Within r²SCAN, Sc3TaO7 (C2221) is found to have an average electron effective mass of 2.00 m₀.